First-principles data

RPBE run on indium at the coincidence-lattice interface between the (111) face of Cu and the (0001) face of Ti, solute coverage 1 atom per 0.66 nm², 4:3 coincidence cell, 30° rotation, Ti strained -0.6% and -0.6% (remark: not checked against measurements; an idealized interface, with no sites tried inside the Ti) finished: segregation energy from a substitutional site in bulk Cu (negative if bound) (most stable site) = -0.14 eV
r²SCAN+rVV10 run on hydroxylated monoclinic HfO2(-111), with 2.3 terminal OH, 2.3 bridging OH and 2.3 H2O per nm², reaction O-H* + Sn(NMe2)4 → O-Sn(NMe2)3* + HNMe2 (first ligand exchange), 1.31 nm² cell (remark: not checked against measurements) finished: adsorption energy before reaction (negative if bound) = -1.40 eV, reaction energy (from the separated reactants to the separated products) = -0.24 eV, reaction energy (from the separated reactants to the separated products, at the best site found) = -2.02 eV, reaction energy (from the separated reactants to the adsorbed products, before desorption) = -1.38 eV, desorption energy of the gaseous product = 1.14 eV
PBEsol run on rutile TiO2 with 1 Dy for Ti and 1 F for O in 16 formula units, lowest arrangement found, stress-free, space group Cm, the ideal rutile cell's axes a ≤ b, single domain at 0 K and fixed strain (remark: the same calculation in r2SCAN+rVV10 missed its lab check; the rutile cell can't hold a distortion that may lower it; the cell is polar, so this may be a frozen ferroelectric's response; undoped rutile TiO2 comes out much too soft) finished: lowest principal static permittivity = 42.0, middle principal static permittivity = 297, highest principal static permittivity = 310
rev-vdW-DF2 run on SiH2Cl adsorbed on Si-terminated tetragonal MoSi2(112) precovered with 3.6 (Cp) per nm², in-plane cell area 1.65 nm² (remark: this method missed its lab check on clean surfaces; an adsorbed state may be short-lived; the search may have missed a lower arrangement of the layer; the clean surface's cell may differ in width) finished: change in adsorption energy from the clean surface (positive if weaker) = 0.85 eV
rev-vdW-DF2//r²SCAN+rVV10 run on (101) surface of α-cristobalite SiO₂ with 4.9 Q³ silanols per nm², reaction Ge-O-H* + ZnEt2 → Ge-O-ZnEt* + C2H6 (next cycle's ligand exchange; following O-H* + GeCl4 → O-GeCl3* + HCl and then O-GeCl3* + H2O → O-GeCl2(OH)* + HCl and then O-GeCl2(OH)* + H2O → O-GeCl(OH)2* + HCl and then O-GeCl(OH)2* + H2O → O-Ge(OH)3* + HCl; the grafted Ge is bonded to one O of the surface), in-plane supercell area of 1.63 nm² (remark: not checked against measurements) finished: adsorption energy before reaction (negative if bound) = -0.62 eV, reaction energy (from the separated reactants to the separated products, at the best site found) = -1.37 eV
rev-vdW-DF2 run on dissociation of adsorbed SiH₂I₂ into adsorbed SiH₂I and adsorbed I on the Si-terminated (111) surface of NiSi₂ precovered with 6.1 I per nm², in-plane cell area 1.15 nm² (remark: not checked against measurements) finished: reaction energy (each species adsorbed separately) = 0.03 eV
PBEsol ΔSCF on r²SCAN+rVV10 geometries run on pristine Ni(111), surface Ni atom (bonded to 9 Ni, and to S of the adsorbate; 0.1 Å above the adsorbate-free surface's top heavy atom; one of 2 alike) beside reacted EtSH (split into C2H5S (on Ni) and H (on Ni)), at a coverage of 1.20/nm² (remark: its lab check passed, but had no case like this; other products may be lower; about the mean of a spin-split line) finished: core-level Ni 2p3/2 binding-energy shift (relative to the substrate's own line) = -0.05 eV
rev-vdW-DF2 run on solid Mn(C6H5O)(CO)3 (C6H5O has SMILES [O-]C=C1C=CC=C1), molecular crystal, sp. gr. P21/c, Z(primitive) = 4 (remark: this method missed its lab check on differences between like compounds; melting and decomposition are ignored; this method overstates metal-organics' vapor pressures, on average over tenfold; this functional's sublimation energies depend on the pseudopotentials) finished: log10 of the vapor pressure in Pa (25 °C) = -0.2, log10 of the vapor pressure in Pa (75 °C) = 2.2, log10 of the vapor pressure in Pa (125 °C) = 3.9, sublimation temperature at a vapor pressure of 1 Torr = 347 K
r²SCAN with semicore states run on amorphous In2O3, In atom (bonded to 6 O at 2.07 to 2.37 Å), defect-free, quenched sample 6 (remark: such values missed their lab check, which had only other elements; a learned potential made the glass) finished: quadrupole coupling C_Q of ¹¹⁵In = -137 MHz
DD-RSH-CAM run on ordered GeSe₀.₇₅S₀.₂₅ (P-1), iridium-for-germanium substitution (IrGe), ordered alloy, Wyckoff 2i, site coordination 1 S + 2 Se, d_avg = 2.53 Å (remark: a charge may not be stable) finished: emission width at 300 K (electron capture at charge +1) = 0.29 eV
r2SCAN run on beta-Si3N4 (P63/m), C on Si's site next to C on Si's site, net spin 0 μB at charge 0 and 1 μB at charge -1, in a metastable form at charge 0 (remark: one charge is never the lowest (negative U); the pair isn't bound at some charges; such barriers missed their lab check, and real ones can be far lower) finished: classical capture barrier from the configuration-coordinate curves (electron capture at charge 0) = 1.63 eV, Marcus capture barrier (electron capture at charge 0) = 1.02 eV, classical capture barrier from the configuration-coordinate curves (hole capture at charge -1) = 0.70 eV, Marcus capture barrier (hole capture at charge -1) = 0.65 eV
LAK + defect scattering theory run on WAl₅ (P6₃22), complex formed by carbon in an interstitial position and a missing aluminum atom (Cᵢ–v_Al), vacant Al 2b site (remark: not checked against measurements; only the initial slope, as a whole at.% may add far less) finished: residual resistivity in the dilute limit (averaged over directions) = 36.9 μΩ cm per at.%
PBE0-D3(BJ)/SMD//B3LYP-D4 run on the aqueous oxidation of the Cd-Se bond of Cd(OH)(H2O)2-SeH (a cluster model of CdSe) by Br2, 3 further explicit waters, etchant at 1 mol/L, multistep oxidation (remark: this method missed its lab check; the vibrations don't confirm a saddle; includes the metal's uptake of water; the metal may hold too few waters) finished: Gibbs energy of the fifth transition state relative to the separated reactants (Cd-Se breaks, 25 °C) = -110.5 kJ/mol
B3LYP-D4/C-PCM with no outer waters run on [Ba(C₂H₇O₇P₂)(H₂O)₆]⁺(aq), dodecahedral, singlet, ligand bound by 2 phosphoryl O, protonated at alcohol O and phosphoryl O ×3; ligand, in any protonation state: 1-hydroxyethane-1,1-diphosphonate finished: highest harmonic wavenumber = 3851 cm-1
HSE06 ΔSCF on r²SCAN+rVV10 geometries run on ZnO(10-10) (wurtzite, clean surface), C atom (in C9H21O3Ti; bonded to 3 H and C; C-C 1.52 Å; one of 2 alike) of the adsorbed product of the step Ti(OiPr)4 → Ti(OiPr)3* + OiPr*, at a coverage of 0.75/nm² (remark: not checked against measurements; the product may have lower forms) finished: core-level C 1s binding-energy shift (relative to C bonded to 3 H and C in gaseous Ti(OiPr)4) = 0.64 eV
PW6B95-D3(BJ)//ωB97X-D3(BJ) run on the gas-phase ligand exchange AlH(CH3)2 + SiH(CH3)3 → AlH2(CH3) + Si(CH3)4 (remark: not checked against measurements) finished: activation enthalpy at 298 K (from separated reactants, singlet path) = 82.2 kJ/mol
HSE06 run on 4H-silicon carbide (P6₃mc), complex formed by an arsenic-for-silicon substitution and a phosphorus-for-carbon substitution (AsSi–PC), hexagonal (h) C site and quasicubic (k) Si site, spin moment 0 μB (q = +2) and 1 μB (q = +1), metastable at q = +2 (remark: the same atoms are lower as another defect; one charge is never the lowest (negative U); the pair isn't bound at some charges; such barriers missed their lab check, and real ones can be far lower) finished: classical capture barrier from the configuration-coordinate curves (hole capture at charge +1) = 1.43 eV
r²SCAN on HSE06 geometries run on boron nitride (F-43m), nickel-for-boron substitution (NiB), charge -1, spin 1, about Cs symmetry, nucleus: Ni with 4 N at 1.81 to 1.82 Å, part of the defect and with the most spin (remark: transition-metal guests' couplings missed their lab check; the orbital term is left out, and may be large) finished: axial ⁶¹Ni hyperfine coupling b (A∥ = a + 2b) = 18.5 MHz
HSE06-D3(BJ)//r²SCAN+rVV10 run on H-terminated Ge(111) with one H per top-layer Ge atom, etch step (*Ge)GeBr3 + Br(g) → *Ge• + GeBr4(g) (Br• breaking the last Ge-Ge back bond; once the site has reacted with 2 HBr), surface area of 1.25 nm² per cell (remark: not checked against measurements; its electronic state is in doubt) finished: desorption energy of the gaseous product = 0.65 eV
rev-vdW-DF2 run on splitting of surface-bound BF into adsorbed boron and fluorine atoms on Pt(111) (remark: this method missed its lab check) finished: activation barrier from the adsorbed reactant = 3.05 eV
r2SCAN run on indium gallium oxide (amorphous, 1 In per 5 Ga), O atom (bonded to 1 In and 2 Ga; to 2 In and 1 Ga without the defect; 3.46 Å from the defect) at interstitial H (charge -1; as a hydroxyl; nearest metals Ga at 2.4 Å, In at 2.6 Å, Ga at 2.6 Å, Ga at 2.9 Å and In at 3.2 Å) (remark: such values missed their lab check; a learned potential made the glass; metals trap two of the electrons, and in HSE06 such forms are almost never as stable as charge +1; includes a lasting rearrangement of the glass) finished: quadrupole coupling C_Q of ¹⁷O = 3.61 MHz, field-gradient asymmetry η = 0.38
r²SCAN with a full core hole run on gallium zinc oxide (amorphous, 1 Ga per 2 Zn), O atom (neighbours Ga at 1.83 Å (which has 4 O), Ga at 1.83 Å (4 O), Zn at 2.00 Å (5 O)), non-defective cell, melt-quench realization 4, spectrum broadened by 1 eV, photon energies calibrated using the experimental ZnO peak (remark: such values missed their lab check; a learned potential made the glass) finished: onset of the O K-edge absorption (where the cross-section reaches 0.25 Mb) = 532.72 eV, centroid of the O K-edge absorption (over 528 to 548 eV) = 538.78 eV, peak energy of the O K-edge absorption (1st of 2 peaks) = 535.9 eV, peak energy of the O K-edge absorption (2nd of 2 peaks) = 542.6 eV
optB88-vdW//rev-vdW-DF2 run on F-precovered (15.4 atoms/nm²), Si-terminated C54-TiSi₂(111) with adsorbed SiH₂Cl₂, in-plane cell area 1.36 nm² (remark: the same calculation in rev-vdW-DF2 missed its lab check on clean surfaces; the surface itself rearranges; the layer rearranges into a lower form than its reference; may include a further rebuilding of the surface) finished: adsorption energy (negative if bound) = -0.50 eV
DD-r²SCAN run on zircon (ZrSiO₄), nitrogen-for-oxygen substitution (NO), spin magnetic moments of 1 and 0 μB in charge states +2 and +1, respectively, metastable in charge state +2 (remark: one charge is never the lowest (negative U); the same atoms are lower as another defect; such barriers missed their lab check, and real ones can be far lower) finished: Marcus capture barrier (hole capture at charge +1) = 0.01 eV